First-principles data

1. Ta4GeP3 (space group C2): r2SCAN (remark: doubtful: the cell and its end members may not have kept one structure) ΔE_mix vs. I41md TaGe and I41md TaP 13.13 meV/atom
2. MgZn2S3 (space group P3m1), on the lattice of MgCd2S3: r2SCAN (remark: without LO-TO splitting) top zone-centre optical mode 328 cm⁻¹
3. SrCaNI (space group P6_3mc): r2SCAN+D4 wavenumber of the lowest-lying optical phonon at the Brillouin zone centre (negative if imaginary) 50.14 cm⁻¹, ε∞ (isotropic average) 5.124, isotropically averaged refractive index n(λ → ∞) 2.264, birefringence (ne − no) 0.005
4. Fr2K2Br3Cl (space group Pm): PBEsol shear sound speed (polycrystalline) 1.270 km s⁻¹, ΘD (elastic) 122.9 K
5. Be2CdS2Se (space group Cmc2_1): PET-OMat-S (machine-learned potential) volume per atom 19 Å^3/atom
6. Sn5Si2C (space group Cmm2): r2SCAN volume per atom 25 Å^3/atom
7. Ba2SF2 (space group P-3m1), with the lattice vectors of Sr2SF2: DD-r2SCANH theoretical band-gap energy 5.5 eV
8. Sn2Ge3S2Se3 (space group R3m): PET-MAD-S 1.6 (machine-learned potential) (remark: without LO-TO splitting) top zone-centre optical mode 272 cm⁻¹
9. Ga4CO4 (space group I-4), uniaxially strained by +0.5% along [110]: PBEsol wavenumber of the lowest-lying optical phonon at the Brillouin zone centre (negative if imaginary) 151.0 cm⁻¹, ε∞ (isotropic average) 4.474, isotropically averaged refractive index n(λ → ∞) 2.115
10. TiPt2In (space group Fm-3m), on the lattice of TiNi2In: r2SCAN mean nearest-neighbour distance 2.629 Å, Pt-site bond length averaged over the 8 nearest neighbours 2.629 Å
11. baddeleyite-type TiO2 (space group P21/c): DD-RSH-CAM theoretical Eg^dir 4.711 eV [expt.: TiO2 (anatase, I41/amd): smallest direct gap 3.5 eV]
12. Fe6BSi2 (space group P-62m): LDA magnetization M 1.3 μB/atom
13. Ag2ZnPbTe4 (space group I-42m): r2SCAN D_calc 6.279 g/cm^3, mean nearest-neighbour distance 2.721 Å, unit-cell edge length a 6.379 Å, lattice parameter c 12.98 Å, Zn-site bond length averaged over the 4 nearest neighbours 2.660 Å
14. B2PAs (space group P-4m2), (100) plane strained biaxially by +1.5%: HSE06 volume per atom 13 Å^3/atom
15. CoRuAu2 (space group I-4m2): PBEsol wavenumber of the lowest-lying optical phonon at the Brillouin zone centre (negative if imaginary) 108.5 cm⁻¹
16. MgSnCl6 (space group R-3): r2SCAN+D3(BJ) static k value 8
17. Sc2Ti3Ir (space group R-3m): SCAN+rVV10 volume per atom 18 Å^3/atom
18. IrPtSi (space group F-43m): HSE06 D(E) averaged from about 0.2 eV below to about 0.2 eV above EF 0.234 states/eV per atom, mean magnitude of the group velocity on the Fermi surface 13.06 10⁵ m/s
19. YAgTe2 (space group P-3m1): r2SCAN D_calc 6.489 g/cm^3, mean nearest-neighbour distance 3.058 Å, unit-cell edge length a 4.357 Å, lattice parameter c 7.036 Å, Te-site bond length averaged over the 6 nearest neighbours 3.070 Å [expt.: YAgTe2 (trigonal, CuScS2 type, P3m1): density 6.6 g/cm³ (X-ray)]
20. HfGe2 (hafnium digermanide) (space group Cmcm), (010) plane strained biaxially by -4.5%: HSE06 theoretical band-gap energy 0.0 eV [expt.: unstrained HfGe2 (Cmcm): band gap 0 eV (a metal, no gap)]
21. Li6SbO5I (space group F-43m): PBEsol wavenumber of the lowest-lying optical phonon at the Brillouin zone centre (negative if imaginary) 81.70 cm⁻¹, ε∞ (isotropic average) 3.652, isotropically averaged refractive index n(λ → ∞) 1.911, birefringence (ne − no) 0.000
22. Ga3AlBi3As (space group Pm): r2SCAN wavenumber of the lowest-lying optical phonon at the Brillouin zone centre (negative if imaginary) 30.25 cm⁻¹
23. Co2NiAl (space group P4/mmm), uniaxially strained by -3% along [110]: HSE06 volume per atom 11 Å^3/atom
24. Ag2CuAuSb2 (space group P-4m2): optB88-vdW D(E) averaged from about 0.4 eV below to about 0.4 eV above EF 0.320 states/eV per atom, ΔE_mix vs. P4/nmm AgCuSb and P4/nmm AgAuSb 6.579 meV/atom
25. Rh4AgLi (space group Pmmm): PBEsol volume per atom 14 Å^3/atom
26. β-silver tetraiodocadmate (space group I-42m), (100) plane strained biaxially by -2.4%: GFN1-xTB (tight binding) (remark: without LO-TO splitting) top zone-centre optical mode 158 cm⁻¹
27. Ca2PdPtH8 (space group C2/m): r2SCAN0 (remark: doubtful: it includes the strain energy of another functional's geometry) ΔE_mix vs. Immm CaPtH4 and Immm CaPdH4 0.081 meV/atom
28. Ga3B4Sb7 (space group R3m): PET-OMat-S (machine-learned potential) C44 30.83 GPa, Poisson's ratio νH in the Hill approximation 0.268, empirical-model Hv 5.347 GPa, speed of sound (longitudinal, polycrystalline) 4.424 km s⁻¹, shear sound speed (polycrystalline) 2.490 km s⁻¹, ΘD (elastic) 290.3 K
29. Ti2VIr2CuGa2 (space group P-4m2): PBEsol+DMFT largest paramagnetic-state d-shell local moment at long times 1.840 μB, maximum short-time (τ = 0) d-shell moment 2.491 μB
30. Hf2Co (space group I4/mcm): HSE06 volume per atom 18 Å^3/atom
31. Mg3Pt2AuGa3 (space group P-62m): HSEsol (remark: doubtful) D(E) averaged from about 0.2 eV below to about 0.2 eV above EF 0.294 states/eV per atom
32. Sc3Al3N2O6 (space group C2/m): MACE-MPA-0 (machine-learned potential) volume per atom 11 Å^3/atom